Simulation summary

DFT (PBE) gives the TaMo(110) surface (No. 221) (13.6 Å thick) a D(E) averaged from about 0.2 eV below to about 0.2 eV above EF of 0.775 states/eV per atom.